Computed values

| Compound | Case | Functional | Remark | Result |
|---|---|---|---|---|
| bare 2×2 adatom–rest-atom reconstructed (111) face of Si | surface Si atom (bonded to 4 Si, and to O of the adsorbate; level with the adsorbate-free surface's top heavy atom) beside intact adsorbed EtOH, adsorption density 0.65 nm⁻² | r2SCAN on r2SCAN+rVV10 geometries | the real surface's full reconstruction is left out | ground-state Bader charge of Si 0.29 e; Bader charge of Si with the core hole (hole charge included) -0.45 e |
| 4H-silicon carbide | As$_{Si}$–V$_{Si}$ center, 4H, q = -3, Si site with 4 C at 1.88–1.89 Å and Si site with 4 C at 1.89–1.90 Å | DFT (r2SCAN) | - | Si Bader charge (mean of 2 atoms, 3.4 Å from defect centre) 2.75 e; Q_C (Bader, single atom at r = 3.4 Å from the defect centre) -2.63 e; Si Bader charge (mean of 3 atoms, 4.0 Å from defect centre) 2.75 e; Q_Si (Bader, single atom at r = 4.5 Å from the defect centre) 2.74 e |
| α-quartz silica | Ga$_{Si}$–Na$_{i}$ center, in the q = 0 charge state | DFT (r2SCAN) | - | Q_Si (Bader, single atom at r = 4.2 Å from the defect centre) 3.25 e |